DFT results

PET-OMAD-S (machine-learned potential) run on Ti3VC2Sb2 (No. 156) finished: ΔE_f = -0.70 eV/atom
GGA-PBEsol run on ZnGa2SnN4 (zinc gallium tin nitride) (No. 25), neutral Ga-site vacancy, 32-atom simulation cell (remark: doubtful: the moment doesn't fit the electron count, so bands are partly filled on this k-mesh) finished: total spin moment m_s of the cell = 2.107 μ_B, largest atomic spin magnetic moment = 0.625 μ_B
PET-OMat-S (machine-learned potential) run on Sr2Ir2Si (C2/c) finished: bulk modulus B_0 = 79 GPa
r²SCAN run on SrN (C2/m), (110) surface, 9.0 Å film finished: near-Fermi-level density of states (DOS, window half-width ≈ 0.2 eV) = 0.773 states/eV per atom
LDA run on Ni5Zn2As (I4/mmm) (remark: doubtful: it includes the strain energy of another functional's geometry) finished: ΔE_f = -0.22 eV/atom
SOGGA run on Ra4Mg4Sb3PH4 (No. 156) finished: effective mass of electrons = 0.33 m0
GGA-PBEsol run on Ta6RhSb (tantalum rhodium antimonide) (No. 115) finished: near-Fermi-level density of states (DOS, window half-width ≈ 0.4 eV) = 0.755 states/eV per atom
WC run on beta-cristobalite silica (No. 122), substitutional Bi impurity at the Si site, 25% Bi substitution finished: total spin moment m_s of the cell = 1 μ_B, largest atomic spin magnetic moment = 0.204 μ_B
GGA-PBEsol run on In2GaSb3 (Imm2), (010) surface, 13.5 Å film finished: E_vac − E_CBM = 4.19 eV
r²SCAN run on intermetallic AuCu3Sn4 (No. 164), neutral Sn-site vacancy (site 2 of 4), relative to the pure elements, supercell of 48 atoms finished: E_f = 1.52 eV
HSE run on Mg2AgAlS4 (magnesium silver aluminum sulfide) (No. 121) finished: V/N = 22.1 Å³ per atom
r²SCAN+rVV10 run on In4Ga3BSb8 (No. 156) (remark: doubtful: it includes the strain energy of another functional's geometry) finished: energy relative to the composition-weighted average of InBSb2 and InGaSb2 in their P3m1 forms = -1.477 meV/atom
r²SCAN run on ordered Zn0.5Cd0.5As4 (No. 2) (remark: doubtful: the cell and its end members may not have kept one structure) finished: energy relative to the composition-weighted average of CdAs4 and ZnAs4 in their P21/c forms = 2.127 meV/atom
r²SCAN run on La2PtSi (lanthanum platinum silicide) (No. 11) finished: near-Fermi-level density of states (DOS, window half-width ≈ 0.4 eV) = 0.711 states/eV per atom, Voigt–Reuss–Hill shear modulus = 22.29 GPa, polycrystalline Young's modulus (Hill) = 60.33 GPa, ω_max(Γ) of the simulation cell = 232.3 cm-1, VRH Poisson's ratio = 0.353, polycrystalline longitudinal elastic wave velocity v_l = 3.513 km/s
GGA-PBEsol run on intermetallic Co3IrAl4 (No. 229) finished: near-Fermi-level density of states (DOS, window half-width ≈ 0.4 eV) = 0.426 states/eV per atom
HSE run on BeO (beryllium oxide) (No. 223), neutral native O interstitial, 48-atom simulation cell finished: calculated largest E_g near the Fermi energy = 7.054 eV, calculated electronic gap between occupied and empty levels = 7.054 eV [observed: undoped BeO (P63mc): band gap 10.6 eV]
r²SCAN-L run on intermetallic BaCa3Pd (No. 221) finished: near-Fermi-level density of states (DOS, window half-width ≈ 0.4 eV) = 0.888 states/eV per atom
GGA-PBEsol run on L12 TiRh3, substitutional Ru impurity at the Ti site, on 1 of 8 sublattice sites finished: substitution energy E_sub = 2.51 eV
GGA-PBEsol run on intermetallic LaScGa2 (No. 123) finished: bulk modulus B_0 = 71 GPa
HSE run on intermetallic Ta2CoNi5Al4 (No. 139) finished: ΔE_f = -0.46 eV/atom
r²SCAN run on intermetallic W2Ag2CuAl3 (No. 99), neutral Cu antisite on the Ag site, 32-atom simulation cell finished: near-Fermi-level density of states (DOS, window half-width ≈ 0.4 eV) = 0.551 states/eV per atom
LDA run on MgZn3S3Te (No. 156), neutral Te-site vacancy (next to 4 Zn), relative to the pure elements, supercell of 48 atoms (remark: doubtful: it includes the strain energy of another functional's geometry) finished: E_f = 2.80 eV
r²SCAN run on ScRhAs (scandium rhodium arsenide) (No. 189), (10-10) surface, thickness t = 11.4 Å finished: mean nearest-neighbor separation = 2.590 angstrom, distance between the top and bottom atomic planes of the slab = 10.20 angstrom, shortest interatomic contact = 2.491 angstrom
HSE run on intermetallic BaIr2Sn2 (No. 129), (100) surface, thickness t = 9.1 Å finished: calculated VBM–CBM gap = 0.00 eV
HSE run on Ag3SiTe4 (I-42m), As substituting for Si, 1 in 5 finished: substitution energy E_sub = 0.49 eV
GGA-PBEsol run on TlCoCl3 (P63/mmc), (10-10) surface, 5.9 Å film finished: surface energy σ = 0.08 J m⁻²
r²SCAN run on Ta4WC2N3 (No. 156), substitutional Nb impurity at the Ta site (site 2 of 4), on 1 of 16 sublattice sites finished: cell parameter a = 2.953 angstrom, c = 14.37 angstrom, average of the 6 shortest interatomic distances from the doping site = 2.247 angstrom, lattice volume change on a per-atom basis = 0.042 %
HSE run on MgPtAgGa (F-43m), (110) surface, 4.5 Å film (remark: doubtful: it includes the strain energy of another functional's geometry) finished: surface energy σ = 0.84 J m⁻²
DD-RSH-CAM run on double perovskite strontium aluminum tantalate (No. 225) finished: calculated largest E_g near the Fermi energy = 6.700 eV, calculated electronic gap between occupied and empty levels = 6.700 eV
HSE run on Sr2ScTaO6 (strontium scandium tantalum oxide) (No. 12) finished: calculated largest E_g near the Fermi energy = 5.027 eV, calculated electronic gap between occupied and empty levels = 5.027 eV
r²SCAN run on intermetallic Ta4Al5 (No. 139), (110) surface, thickness t = 12.5 Å finished: mean nearest-neighbor separation = 2.718 angstrom, distance between the top and bottom atomic planes of the slab = 10.78 angstrom, shortest interatomic contact = 2.680 angstrom
HSE run on Ca4O3F2 (No. 12), substitutional Cl impurity at the O site (6-fold site), on 1 of 9 sublattice sites finished: calculated electronic gap between occupied and empty levels = 0.580 eV, largest atomic spin magnetic moment = 0.041 μ_B